DFT results

Cu₄RhSc in F4̄3m, No. 216, Hf_Sc defect, 1 out of 4 by TM (remark: doubtful: the cell isn't fully relaxed) => density of states within about 0.4 eV of the Fermi level 0.629 states/eV per atom
Zn₃Pt₄Mn in Pmmm, No. 47 by r²SCAN => bulk modulus 192 GPa